DFT results

compound  symmetry  case  method  remark  result
ZnCd2MgO4  Imma, orthorhombic  V_Zn  HSE  further charges may be stable  transition level above valence band (+2/-2) 0.37 eV; transition level below conduction band (+2/-2) 1.56 eV
HgZn3S4  Pmn21  (010) surface, ending in Zn2S2 over S  r²SCAN  -  calculated gap at face 1.63 eV
Sn3Y5(10-11) surface  P6_3/mcm, hexagonal  outermost layer Y, subsurface Sn  r²SCAN  -  surface energy 1.16 J/m2
Ba2HfTiO6  P4mm  F on O's site, site 1b at 0.5 0.5 0.96  r2SCAN with HSE06 band edges  further charges may be stable  emission width at 300 K (hole capture at charge 0) 0.63 eV
paracelsian-type Ga2SrSi2O8  -  Ga_Sr  r2SCAN with HSE06 band edges  -  unpaired electrons (charge +1) 0.00; unpaired electrons (charge 0) 1; unpaired electrons (charge -1) 0.00
ZnCd3Te4  I-42m, tetragonal  V_Cd, Wyckoff site 2a, x = 0, y = 0, z = 0  HSE  -  transition level above valence band (+2/0) 0.32 eV; transition level below conduction band (+2/0) 1.39 eV
CdMg2SeS2  Cmc2_1, orthorhombic  V_S  r2SCAN+rVV10 with HSE06 band edges  further charges may be stable  transition level above valence band (+2/0) 1.66 eV; transition level below conduction band (+2/0) 1.78 eV
AgCu4Tb(1 1 0) surface  F-43m, cubic  outermost layer TbCu2Ag, subsurface 2 Cu  r²SCAN  -  work function 3.30 eV
ZnBeSi2As4  I-4, tetragonal  V_Zn  r2SCAN with HSE06 band edges  further charges may be stable  emission width at 300 K (electron capture at charge +2) 0.25 eV
GeTe2O6  P2_1/c, monoclinic  Ge_i  HSE  further charges may be stable  transition level above valence band (+4/+2) 0.92 eV; transition level below conduction band (+4/+2) 4.46 eV; transition level above valence band (+2/+1) 2.79 eV; transition level below conduction band (+2/+1) 2.59 eV; transition level above valence band (+1/0) 2.81 eV; transition level below conduction band (+1/0) 2.57 eV
Y5Al  P4/mmm  (101) surface, ending in Y over Y and, on the other side, ending in Y over YAl  r²SCAN  -  mean surface energy 1.14 J/m²; mean tensile surface stress averaged over directions 0.7 N/m
HfSiO4  -  Ti migration by the interstitial mechanism, zircon-type, charge +2, unpaired electrons: 2  CCSD(T) embedded in RPA+  this method missed its lab check  migration barrier (along [0 0 1]) 0.34 eV